At the r²SCAN level, Sc2SiO5 (space group I41/amd) shows a static k value of 13.2.